First-principles data

ScPtIn in P-62m, (10-11) surface; r²SCAN; surface energy 1.30 J/m2
CsUO3F in P21/m, (001) surface; r²SCAN; surface energy 0.12 J/m2
Rb2CdSnTe4 in I-42m, (211) surface; r²SCAN+rVV10; surface energy 0.38 J/m2
holmium tin oxide in Fd-3m, (331) surface; r²SCAN (remark: may be polar); surface energy 1.57 J/m2